DFT results

[revTPSS] Hg1 Se2 Sn1 (R-3m): density of states N(E) averaged over approximately EF ± 0.2 eV = 0.382 states/eV per atom, Fermi-surface average of vF = 6.171 10⁵ m/s